Simulation summary

orthorhombic HfZrN2 (#43) was studied in rSCAN (remark: doubtful: it includes the strain energy of another functional's geometry), where its energy relative to the P-6m2 order equals 0.698 meV/atom.
Within PET-OMat-S (machine-learned potential), PbSn (R-3m) is found to have an energy relative to the F222 structure of -46.52 meV/atom.